DFT results

FePd2Ni6 [C2/m], (010) surface, 3.6 Å film by MACE-MPA-0 (machine-learned potential) → surface energy 1.90 J/m^2
orthorhombic ScIn2N3 [No. 71], (010) slab, 11.6 Å thick layer by SCAN+rVV10 (remark: doubtful: it includes the strain energy of another functional's geometry) → surface energy 1.18 J/m^2
cubic TaFeRhZn [No. 216], (110) slab, 10.6 Å thick layer by rMS-RPBEl (remark: doubtful: it includes the strain energy of another functional's geometry) → surface energy 2.34 J/m^2
YNb2B6 [P6/mmm], (10-10) surface, 9.4 Å film by GGA-PBEsol → surface energy 3.97 J/m^2
hexagonal CrRu3 [No. 187], (11-20) slab, 8.0 Å thick layer by vdW-DF-cx (remark: doubtful: it includes the strain energy of another functional's geometry) → surface energy 3.54 J/m^2
monoclinic TiTa2Se4 [No. 12], (010) slab, 8.5 Å thick layer by r²SCAN → surface energy 1.04 J/m^2
cubic ScHfRhCo [No. 216], (110) slab, 8.9 Å thick layer by HSE (remark: doubtful: it includes the strain energy of another functional's geometry) → surface energy 1.91 J/m^2
tetragonal CaLa4Ag5 [No. 123], (110) slab, 5.2 Å thick layer by HISS (remark: doubtful: it includes the strain energy of another functional's geometry) → surface energy 0.76 J/m^2
orthorhombic CrAs2 [No. 36], (100) slab, 9.1 Å thick layer by r²SCAN → surface energy 0.58 J/m^2
tetragonal Hf3Al2 [No. 136], (100) slab, 15.0 Å thick layer by PET-MAD-S 1.6 (machine-learned potential) → surface energy 2.19 J/m^2
orthorhombic Mg2Rh3Si [No. 65], (010) slab, 19.0 Å thick layer by PET-OMAD-S (machine-learned potential) → surface energy 1.86 J/m^2
monoclinic In3Ga2Sn2 [No. 12], (100) slab, 15.3 Å thick layer by HSE (remark: doubtful: it includes the strain energy of another functional's geometry) → surface energy 0.42 J/m^2